We ran PBEsol on HSE06 geometries on Sn on P's site in zinc-blende GaP (F-43m) (charge +1, spin 1, about C3v symmetry, nucleus: Ga with 3 P at 2.35 Å and 1 Sn at 2.53 Å, 2.53 Å from the atom with the most spin) (remark: the ground state is unsure) and found that its N↑ − N↓ in the atom's Voronoi cell is 0.006 electrons.
When La on Hf's site next to Zr on Hf's site in monoclinic HfO2 (P21/c) (charge 0, spin 1/2, about C1 symmetry, nucleus: Hf with 7 O at 2.00 to 2.29 Å, 2.1 Å from the atom with the most spin) is calculated with r2SCAN on HSE06 geometries, the N↑ − N↓ in the atom's Voronoi cell is -0.012 electrons.
We ran r2SCAN on HSE06 geometries on S on C's site next to Ti on Si's site in 4H-SiC (P63mc) (4H polytype, charge 0, spin 1, on the quasi-cubic site of C and the quasi-cubic site of Si, about C3v symmetry, nucleus: C with 3 Si at 1.81 to 1.83 Å and 1 Ti at 2.06 Å, 2.06 Å from the atom with the most spin, mean of 3 alike) and found that its N↑ − N↓ in the atom's Voronoi cell is 0.036 electrons.
We ran PBEsol on HSE06 geometries on molybdenum at an interstitial site (Mo(i)) in gallium mononitride (GaN) (charge +1, spin 1/2, about C3v symmetry, nucleus: Ga with 4 N at 1.93 to 1.95 Å, 3.78 Å from the atom with the most spin, mean of 3 alike) and found that its N↑ − N↓ in the atom's Voronoi cell is 0.004 electrons.
We ran HSE on nitrogen at a substitutional site complexed with selenium at a substitutional site (N(Si)–Se(Si)) in elemental silicon (Si) (charge 0, spin 1/2, about C3v symmetry, nucleus: Si with 4 Si at 2.36 Å, 5.88 Å from the atom with the most spin, mean of 6 alike) (remark: the cell is far too small for this state; sensitive to the k-mesh) and found that its N↑ − N↓ in the atom's Voronoi cell is 0.007 electrons, its s-orbital spin population in the atom's PAW sphere is 0.002 electrons and its p contribution to the site's PAW-sphere spin magnetisation is 0.001 electrons.
We ran r2SCAN on HSE06 geometries on an iridium-for-silicon substitution (Ir(Si)) in beta-trisilicon tetranitride (P63/m) (charge 0, spin 1/2, about Cs symmetry, nucleus: Si with 4 N at 1.69 to 1.74 Å, 3.13 Å from the atom with the most spin, mean of 2 alike) and found that its N↑ − N↓ in the atom's Voronoi cell is 0.012 electrons.
When a hafnium-for-aluminum substitution complexed with a silicon-for-aluminum substitution (Hf(Al)–Si(Al)) in theta-aluminum(III) oxide (charge +1, spin 1/2, on the Al site with 4 O at a mean 1.77 Å and the Al site with 6 O at a mean 1.93 Å, about Cs symmetry, nucleus: Si with 4 O at 1.63 to 1.66 Å, part of the defect, 3.23 Å from the atom with the most spin) is calculated with PBEsol on HSE06 geometries (remark: this charge is never the stable one), the N↑ − N↓ in the atom's Voronoi cell is 0.004 electrons.
We ran PBEsol on HSE06 geometries on a chlorine-for-oxygen substitution complexed with a nitrogen-for-oxygen substitution (Cl(O)–N(O)) in m-zirconium(IV) oxide (charge -1, spin 1/2, on the O site with 4 Zr at a mean 2.21 Å and the O site with 3 Zr at a mean 2.09 Å, about C1 symmetry, nucleus: Zr with 7 O at 2.06 to 2.28 Å, 3.11 Å from the atom with the most spin) and found that its N↑ − N↓ in the atom's Voronoi cell is 0.158 electrons.
When an aluminum-for-zirconium substitution complexed with a tungsten-for-hafnium substitution (Al(Zr)–W(Hf)) in hafnium zirconate (HfZrO4) (Pc) (polar orthorhombic phase, Hf and Zr in alternate (001) planes, charge -3, spin 1, about C1 symmetry, nucleus: W with 6 O at 2.09 to 2.26 Å and 1 Zr at 2.77 Å, part of the defect and with the most spin) is calculated with HSE, the N↑ − N↓ in the atom's Voronoi cell is 1.602 electrons, the s-orbital spin population in the atom's PAW sphere is 0.080 electrons, the p contribution to the site's PAW-sphere spin magnetisation is 0.002 electrons and the d contribution to the site's PAW-sphere spin magnetisation is 1.480 electrons.
We ran DD-PBE0 on HSE06 geometries on a titanium-for-hafnium substitution complexed with a hafnium monovacancy (Ti(Hf)–V(Hf)) in hafnon (hafnium(IV) silicate) (charge -1, spin 1/2, about C1 symmetry, nucleus: Si with 4 O at 1.61 to 1.69 Å, 1.69 Å from the atom with the most spin) (remark: this charge is never the stable one) and found that its N↑ − N↓ in the atom's Voronoi cell is -0.004 electrons.
When a selenium-for-arsenic substitution complexed with hydrogen at an interstitial site (Se(As)–H(i)) in gallium monoarsenide (GaAs) (charge +1, spin 1/2, about C3v symmetry, nucleus: Se with 1 H at 1.76 Å and 3 Ga at 2.52 to 2.53 Å, part of the defect and with the most spin) is calculated with DD-PBE0 on HSE06 geometries (remark: this charge is never the stable one), the N↑ − N↓ in the atom's Voronoi cell is 0.346 electrons.